Simulation summary

r2SCAN meta-GGA predicts that pyrite PtP$_2$ has a mass density of 9.10 g/cc and a cohesive energy per atom of 4.94 eV per atom. In the lab, it shows a density of 9.25 g/cm³ (pyrite type, 298 K).

HSE06 hybrid DFT predicts that HgS (No. 223) has a theoretical bandgap of 0.7 eV. Experimentally, HgS (hexagonal, P3121) has a band gap of 2.0 eV (300 K).